Simulation summary

With r2SCAN meta-GGA, we obtain for a pair made of an O self-interstitial and substitutional W on the Hf site in baddeleyite-type hafnium oxide (charge 0) a Q_Hf (Bader, single atom at r = 2.6 Å from the defect centre) of 2.66 e, a Q_Hf (Bader, single atom at r = 2.7 Å from the defect centre) of 2.67 e, a Q_O (Bader, single atom at r = 3.0 Å from the defect centre) of -1.30 e, a Q_O (Bader, single atom at r = 3.1 Å from the defect centre) of -1.36 e, an average partial charge from Bader analysis of 2 oxygen atoms 3.2 Å away from the defect center of -1.33 e and a Q_O (Bader, single atom at r = 3.3 Å from the defect centre) of -1.35 e. With r2SCAN on r2SCAN+rVV10 geometries, we obtain for a Hf atom (in C9H23HfN3; bonded to 3 N, and to 2 O of the surface) of the adsorbed product of the step O-Hf(NEtMe)3* + H → O-Hf(NEtMe)2(NMeCHMe)* + H2 (earlier: Hf(NEtMe)4 binds at O-H and loses NEtMe as HNEtMe) on low-cristobalite SiO₂ (101) facet terminated by single silanols at 4.9/nm² (coverage 0.61 per nm²) (remark: the product may have lower forms) a Q_Bader of Hf (ground state) of 2.40 e, an atoms-in-molecules (AIM) charge on Hf with the core vacancy present and its charge counted of 2.35 e, a m_spin at the Hf site (ground state) of 0.15 μB, a local spin magnetic moment on Hf in the core-hole state of 0.51 μB and a change in adsorbate Bader electron population from the ground state to the core-hole state (overestimates electron transfer) of 0.19.